Calculations on Zn2SeTe [P3m1] with DFT (r2SCAN) (remark: without LO-TO splitting) yield a highest zone-center phonon of 210 cm⁻¹.